tetragonal ordered Mg$_{0.5}$Zn$_{0.5}$Se (P$\bar{4}$m2, no. 115), Sc replacing Mg, an ordered alloy / DFT-HSE06 / r$_{min}$(Sc–Se), charge state q = +1 2.56 Å / Sc displacement from the ideal lattice site, charge state +1 0.01 Å